ωB97M-V//ωB97X-D3(BJ) run on gas-phase reaction MoCl5 + cyclo[OSiH2OSiH2OSiH2OSiH2] → Mo(OSiH2OSiH2OSiH2OSiH2Cl)Cl4, second reactant: a molecular model of a siloxane ring of four Si; surface modeled: silica finished: Eckart transmission coefficient for the highest-energy transition state at 100 °C = 1, Eckart transmission coefficient for the highest-energy transition state at 200 °C = 1, Eckart transmission coefficient for the highest-energy transition state at 300 °C = 1, Eckart transmission coefficient for the highest-energy transition state at 400 °C = 1
r2SCAN+rVV10 run on CO on Si0.5Ge0.5(100) with Si–OH and Ge–H on every dimer, arranged on alternate sides of the row, coverage 0.82 per nm², intact (remark: not checked against measurements; one random arrangement of the alloy; at best metastable, as a reacted form is lower in r2SCAN+rVV10) finished: E_ads (negative for stable adsorption) = -0.22 eV
r2SCAN+rVV10 run on Si(111), with one H on each top Si atom, etch step (*Si)SiF3 + HF(g) → *SiH + SiF4(g) (HF breaking the last Si-Si back bond), 1.15 nm² cell finished: product-state length of the new Si-H bond = 1.50 angstrom
ωB97X-D3(BJ) run on bimolecular gas-phase exchange TiCl4 + SiH2Cl2 → TiHCl3 + SiHCl3 finished: new Ti–H bond length in the first product = 1.65 angstrom, Mayer bond order of the new Ti-H bond in the first product = 0.97, Ti Hirshfeld charge (first product) = 0.44 e, interatomic distance R(Si-Cl) of the newly created bond in the second product = 2.03 angstrom, MBO of the newly formed Si–Cl bond in product 2 = 1.22, Hirshfeld charge at the Si center of the second product = 0.35 e
r2SCAN+rVV10 run on non-crystalline SiO2 with 4.1 surface OH groups per square nanometer, reaction O-[C3H9Si]* + AlMe2(OiPr) → O-AlMe(OiPr)* + [C3H9Si]Me (AlMe2(OiPr) = isopropoxodimethylaluminium) at a full inhibitor layer of (dimethylamino)trimethylsilane (bound by SiMe3(NMe2) + H* → SiC3H9* + C2H7N; 2.8 per nm²), less one molecule per cell,, 1.45 nm² cell (remark: one patch of a glass that a learned potential made; the slab has a lower form) finished: Si–C distance between the reacting atoms in the transition state = 2.36 angstrom, Al–O distance between the reacting atoms in the transition state = 1.79 angstrom, Si–O distance between the reacting atoms in the transition state = 2.19 angstrom, Al–C distance between the reacting atoms in the transition state = 2.07 angstrom
DFT (PBEsol) run on alpha-quartz GeO2 (P3121), F migration by the vacancy mechanism, path: the lowest for long-range travel, on O's site, paired with a vacancy of O, charge +1 (remark: a rival form or path lies close; not checked against measurements) finished: migration volume (positive if pressure raises the barrier) = -7.5 Å^3, dE_m/dε for in-plane biaxial strain, (001) plane (ε > 0 in tension) = 12 meV/%, smallest signed change in migration barrier per unit tensile strain over all orientations, uniaxial stress along [100] = -15 meV/%, maximum strain derivative of the migration barrier over orientations, uniaxial stress along [100] (tensile strain positive) = 27 meV/%
ωB97M-V//ωB97X-D3(BJ) run on gas-phase dissociation Cu(allyl)2 → Cu(allyl) + allyl (remark: not checked against measurements) finished: bond dissociation energy D_0 = 1.39 eV
one-shot HSE06 on r2SCAN+rVV10 orbitals and geometries run on freestanding (111)-oriented ZrO2 thin film 5 cation layers thick, cut from the ferroelectric orthorhombic Pca2_1 phase, polar axis c, with 2 × (F⁻ added on the positive face and O replaced by F on the negative face) per 46 Å² cell (remark: not checked against measurements; includes the effect of the field from its faces' net charge) finished: surface excess energy per unit area, averaged over the top and bottom surfaces and referenced to the crystal and free HF and H2O at 0 K = 0.344 J/m^2, E_form referenced to monoclinic P21/c bulk and free molecular HF and H2O at 0 K = 160.6 meV per cation, reaction energy per pair of surface charges added to the bare film, consuming HF and releasing H2O (negative = favorable) = -2.574 eV
DFT (r2SCAN) run on HfO2 (P21/c), baddeleyite structure, axes a < b < c, β = 100°, in shear on (110) along [00-1], other stresses relaxed finished: interatomic distance of the most elongated Hf-O neighbor pair at 0% applied shear strain = 2.231 angstrom, interatomic distance of the most elongated Hf-O neighbor pair at 1.4% applied shear strain = 2.248 angstrom, interatomic distance of the most elongated Hf-O neighbor pair at 3.5% applied shear strain = 2.274 angstrom, interatomic distance of the most elongated Hf-O neighbor pair at 7% applied shear strain = 2.334 angstrom, interatomic distance of the most elongated Hf-O neighbor pair at 8.8% applied shear strain = 2.376 angstrom, interatomic distance of the most elongated Hf-O neighbor pair at 10.5% applied shear strain = 2.442 angstrom
transition-state theory on rev-vdW-DF2//r2SCAN+rVV10 run on clean (0001) surface of ruthenium, reaction [C6H13S]* + Ru(tmm)(CO)3 → [C6H13S]Ru(tmm)(CO)2* + CO (Ru(tmm)(CO)3 = tricarbonyl(trimethylenemethane)ruthenium) at a full inhibitor layer of hexanethiol (bound by HexSH → C6H13S* + ½ H2; 5.7 per nm²), less one molecule per cell,, 1.57 nm² cell, gas at 10 Pa (remark: not checked against measurements; from a constrained structure, not a true saddle; with estimated vibrations) finished: base-10 logarithm of the unimolecular rate constant from the adsorbed state in s⁻¹ at 250 °C = -12.9
ωB97M-V/SMD//B3LYP-D4 run on aqueous Ge–S oxidation reaction between Br2 and the GeH2(OH)–SGeH3 molecular cluster model of GeS2, 3 further explicit waters, etchant at 1 mol/L, multistep oxidation (remark: this method missed its lab check; the vibrations don't confirm a saddle) finished: Gibbs energy of the second transition state relative to the separated reactants (Ge-O forms and Ge-S breaks, 25 °C) = 31.2 kJ/mol
transition-state theory on rev-vdW-DF2//r2SCAN+rVV10 run on bare Cu(111), reaction MoCl5 → MoCl4* + Cl* at a full inhibitor layer of pyridine (bound by pyridine → C5H4N* + ½ H2; 4.7 per nm²), 1.48 nm² cell, gas at 10 Pa (remark: not checked against measurements; each molecule is taken to wait as the bound ion; from a constrained structure, not a true saddle; the adsorbed precursor is ionized, so this holds only at about one per cell; the inhibitors move aside, over an unknown barrier; the top may be a constrained point on the way into the layer; with estimated vibrations) finished: Arrhenius activation energy at 400 °C, relative to the adsorbed state = 1.56 eV, base-10 logarithm of the unimolecular rate constant from the adsorbed state in s⁻¹ at 400 °C = 0.7, log10 of the one-way (forward) rate per site in s⁻¹ at 400 °C, with no reverse reaction = 0.7
HISS + transition-state theory with a kT/h prefactor run on near-interface N-Si2 dangling bond in the Si2N2O/Si(001) system, 0.9 Å into the amorphous Si2N2O from interface 1, total charge +1, reaction: among the atoms of N-H + H on an anion, a step that breaks Si-H, Si-Si, Si-H and N-H and forms Si-Si, Si-N and H-H (remark: one path at one site in one model; a more direct path may be much lower; an end point may not be fully relaxed; more than one step, with one saddle converged; not checked against measurements) finished: log10 k_−1 (k_−1 in s⁻¹, reverse step, ZPE-corrected) at 125 °C = 0.5, log10 k_−1 (k_−1 in s⁻¹, reverse step, ZPE-corrected) at 400 °C = 5.8
r2SCAN on r2SCAN+rVV10 geometries run on Zr substituting for Al at the 180° domain wall on (11-20) in wurtzite AlN, the armchair inversion boundary, charge +1, one defect per 107 Å² of wall (remark: not checked against measurements; uncorrected for its images' field, which can attract the wall) finished: defect–domain-wall binding energy (positive = attractive) = 0.028 eV, absolute value of the defect energy difference between the two domains = 0.000 eV
harmonic transition-state theory on optB88-vdW//rev-vdW-DF2 run on the reaction MoCl5* + B* → MoCl4* + BCl* on Mo(321) (remark: the same calculation in rev-vdW-DF2 missed its lab check on barriers; the barrier may be far too high, as the path may not begin at the reactant's lowest pose; further bonds break past the saddle) finished: lg(kf/s⁻¹) at 200 °C, site-normalised, unit coverages = 0.1, lg(kf/s⁻¹) at 300 °C, site-normalised, unit coverages = 2.3, lg(kf/s⁻¹) at 400 °C, site-normalised, unit coverages = 3.8, log10 of the reverse reaction rate per site in s⁻¹ at unit coverages and 300 °C = -2.4
DLPNO-CCSD(T)/CBS//B3LYP-D4 plus ωB97M-V/SMD solvation with no outer waters run on reaction [Pb(H2O)6]²⁺ + C6H4O2²⁻ ⇌ [Pb(C6H4O2)(H2O)2] + 4 H2O in aqueous solution, ligand, in any protonation state: catecholate (remark: the same calculation in ωB97M-V/SMD missed its lab check; the method's mean absolute error on like measurements is 9.5 log units) finished: binding constant expressed as log10 K at 25 °C = 33.0
HSE06 (partly with r2SCAN force constants) + T-matrix and Boltzmann transport run on AlN, C in an interstitial position, charge -2, no free-carrier scattering, averaged over directions (remark: the same calculation in r2SCAN missed its lab check on dopants that give free carriers; the defect's scattering is probably a little low; from a small supercell, whose images affect the defect strongly) finished: threshold defect concentration (10% decrease in lattice thermal conductivity κ_lat, 300 K) = 4.5e+18 per cm³, threshold defect concentration (50% decrease in lattice thermal conductivity κ_lat, 300 K) = 6e+19 per cm³
r2SCAN on HSE06 geometries run on wurtzite GaN (P63mc), Fe on Ga's site next to a vacancy of N, charge 0, spin 2, about Cs symmetry, nucleus: Ga with 4 N at 1.92 to 1.96 Å, 3.16 Å from the atom with the most spin, mean of 4 alike (remark: the isotropic part lacks core polarization; in a test radical the isotropic part was over 25% off the all-electron value) finished: ⁶⁹Ga isotropic hyperfine coupling = 10.3 MHz, anisotropic part (A∥ − a_iso)/2 of the ⁶⁹Ga hyperfine interaction = 0.97 MHz
LAK + Boltzmann transport with a constant relaxation time run on bcc Li, r2SCAN structure (remark: the same calculation in r2SCAN missed its lab check on Hall coefficients for a constant mean free path) finished: ordinary low-field Hall coefficient RH at 295 K (negative for electrons) = -1.26 ×10⁻¹⁰ m³/C
optB88-vdW//rev-vdW-DF2 run on Rh(cod)Cp adsorbed on Rh(111) precovered with 5.1 H per nm², 1.57 nm² cell, cod: 1,5-cyclooctadiene (remark: the same calculation in rev-vdW-DF2 missed its lab check on clean surfaces) finished: formation energy (against Rh(cod)Cp(g)) = -1.44 eV, ΔE_ads relative to the clean surface (positive = weaker adsorption) = 0.07 eV
r2SCAN+rVV10 run on HNMe2 adsorbed on bare cubic TaN(100), distorted, coverage 0.65 per nm², intact (remark: the thin slab distorts; the surface is metastable, as it has a lower form) finished: deformation energy of the surface = 0.12 eV, E_def(adsorbate) = 0.03 eV, interaction energy of the deformed adsorbate and surface = -1.75 eV, non-local dispersion part of the adsorption energy = -0.37 eV
ωB97M-V//PBE0-D3(BJ) run on gas-phase reaction Hf(MeCp)2Me(OMe) + H2O → Hf(MeCp)2(OH)(OMe) + CH4 (remark: not checked against measurements; the barrier from the reactants' complex may be much higher) finished: enthalpy of activation at 298 K (one step, relative to separated reactants) = 52.4 kJ mol⁻¹, Δ‡G (one step, 298 K, 1 bar, from separated reactants) = 103 kJ mol⁻¹, Δ‡G (one step, 500 K, 1 bar, from separated reactants) = 137 kJ mol⁻¹, Δ‡G (one step, 700 K, 1 bar, from separated reactants) = 169 kJ mol⁻¹
r2SCAN+rVV10 run on Pt(111) + 7.5 I/nm² (adsorbed on the bare surface), reaction HI(g) → I(surface) + 1/2 H2(g), 0.80 nm² cell (remark: this method missed its lab check; a rebuilt layer, which a real surface needn't reach; r2SCAN+rVV10's magnetism here may be an artefact) finished: coverage-averaged reaction energy, 0 → this coverage = -1.38 eV
LAK on r2SCAN geometries run on monoclinic β-Ga2O3 (C2/m) with 5.56% of the O atoms replaced by F (3.2×10²¹ cm⁻³), periodic array of neutral dopants, site beside 3 Ga (1 of them tetrahedral), at the undoped r2SCAN lattice, site symmetry m, no spin-orbit coupling (remark: not checked against measurements; another form is close in energy, and other methods may prefer it) finished: free-electron-to-donor ratio n/ND = 1